Calculated properties

formula  case  functional  electron affinity [eV]
vacancy-ordered double perovskite rubidium hexachloropalladate(111)  11.4 Å thin film  r2SCAN  5.4